Simulation summary

## ZrCuSn (P63mc), (11-20) surface, 4.4 Å film
r²SCAN results
mean nearest-neighbour distance: 2.738 angstrom
z_max − z_min of the slab's atomic positions: 2.901 angstrom
shortest interatomic distance: 2.726 angstrom

## Ca3Zn9In2Ga (Fmm2)
BEEF-vdW results
remark: doubtful: it includes the strain energy of another functional's geometry
formation energy: -0.21 eV/atom

## Ca3InN3 (Cmcm)
HSE results
formation energy: -0.54 eV/atom

## Ag3PSe4 (Pmn21), Bi substituting for Ag (site 2 of 2), 1 in 12
r²SCAN results
⟨dNN⟩ (dopant site, 6-fold coordination): 3.136 angstrom
relative change in volume per atom: 3.063 %